First-principles data

indium gallium zinc oxide in R3m, No. 160, nitrogen at the oxygen position, ordered configuration, O site (3 Ga, 1 Zn neighbors), charge state q = 0, 1 unpaired e⁻, n_def = 1 × 10²⁰ cm⁻³ / r2SCAN + T-matrix and Boltzmann transport (remark: this method missed its lab check; leaves out scattering by the defect's spin or reorientation; the real, disordered material conducts heat much less well) / mean phonon-defect scattering rate (2 THz): 0.81 ns⁻¹